Calculated properties

MACE-MPA-0 (machine-learned potential) predicts that Ga1 Ti3 (space group P6_3/mmc) (on the lattice of Ti3Sn) (remark: without LO-TO splitting) has a highest zone-center phonon of 179 cm-1.

HSE06 predicts that L12 FePt3 (space group Pm-3m) (-1.6% biaxial strain in the (001) plane) (remark: not the ground state) has a lowest optical phonon at the zone centre (negative if imaginary) of 109.0 cm⁻¹.

r2SCAN gives KNaTiF6 (space group P312) (+2% biaxial strain in the (10-10) plane) a static dielectric constant of 5.5.

r2SCAN+D3(BJ) predicts that chromium silicon telluride (space group R-3) (+2.4% uniaxial strain along [1-100]) has a lattice constant a of 6.911 Å, a lattice constant c of 20.63 Å, a density of 5.486 g/cm³, a mean distance to the nearest neighbour of 2.525 Å, a shortest distance from Si to its first shell of neighbours of 2.269 Å and a longest distance from Si to its first shell of neighbours of 2.531 Å. In experiments on unstrained CrSiTe3 (hexagonal, R-3), a = 6.747 Å and the density is 5.621 g/cm³ (calculated from X-ray cell).

LDA predicts that PtNO2F6 (space group Cmmm) (at 1.5 GPa) has a magnetic moment of 0.10 μB/atom.

LDA gives L12 TiIr3 (space group Pm-3m) a lowest optical phonon at the zone centre (negative if imaginary) of 134.8 cm⁻¹.

SCAN predicts that chalcopyrite copper aluminium diselenide has a computed band gap of 1.45 eV. When CuAlSe2 (I-42d) is measured, the band gap is 2.71 eV (chalcopyrite).

r2SCAN predicts that ScPt2Cu (space group I4/mmm) has a density of 13.59 g/cm³, a mean distance to the nearest neighbour of 2.754 Å, a lattice constant a of 4.028 Å, a lattice constant c of 7.512 Å and a mean distance from the Sc site to its 12 nearest neighbours of 2.785 Å.

HSE06 predicts that Al4 Si1 (space group I4/m) has a volume of 15.7 Å³/atom.

HISS gives V6IrCo (space group Pm-3) a computed band gap of 0.00 eV.

HSE12s gives rutile vanadium dioxide (remark: without LO-TO splitting) a highest zone-center phonon of 847 cm-1. As measured, VO2 (low-temperature phase, P21/c) has a highest zone-centre phonon of 710 cm⁻¹ (infrared-active, E perpendicular to a_m, infrared spectroscopy).

SG4 predicts that Se1 Te1 Zn2 (space group P3m1) has a hole mass (harmonic mean over directions) of 0.230 m_e, a shear modulus (Hill average) of 24.03 GPa, a Young's modulus (Hill average) of 63.07 GPa, an elastic constant C11 of 89.48 GPa and an elastic constant C12 of 41.93 GPa.

LDA predicts that cubic scandium mononitride has a density of states within about 0.2 eV of the Fermi level of 0.035 states/eV per atom.

vdW-DF-cx gives Ba1 H2 Pd1 (space group R-3m) a volume of 19.1 Å³/atom.

AM05 predicts that CoS (space group F-43m) has a density of states within about 0.4 eV of the Fermi level of 1.018 states/eV per atom and a highest zone-centre vibration of the computed cell of 413.9 cm⁻¹.

r2SCAN gives Cl4 In1 K2 Rb1 (space group P2/m) (+1.5% biaxial strain in the (001) plane) a lattice constant a of 7.918 Å, a lattice constant b of 4.582 Å, a lattice constant c of 7.763 Å, a density of 2.634 g/cm³, a mean distance to the nearest neighbour of 3.181 Å and a shortest distance from In to its first shell of neighbours of 3.233 Å.

SevenNet-l3i5 (machine-learned potential) gives Ba2 Mo1 N1 Zn1 (space group P4/mmm) a volume of 25.2 Å³/atom.

r2SCAN predicts that Ta4 W5 (space group P-3m1) has a resistivity at 300 K of 6.8 μΩ cm.

LDA gives Cu1 Ni1 Sr2 (space group R3m) (remark: doubtful) a mean Fermi velocity of 3.785 10⁵ m/s.

HSE06 gives Te4 W3 (space group P6_3/m) a formation energy of 0.24 eV/atom.

AM05+U predicts that Cr1 Cu2 Ga1 O4 (space group C2/m) has a magnetic moment of 0.00 μB/atom.

r2SCAN+D3(BJ)+SOC predicts that Ir1 P1 Zr1 (space group F-43m) has a formation energy of -1.07 eV/atom.

r2SCAN gives Au1 Ga1 Ti1 Zn1 (space group Pmmm) a volume of 15.6 Å³/atom.

rMS-RPBEl gives Hf2 N1 Zr1 (space group Cmmm) (-1.2% uniaxial strain along [010]) a volume of 17.5 Å³/atom.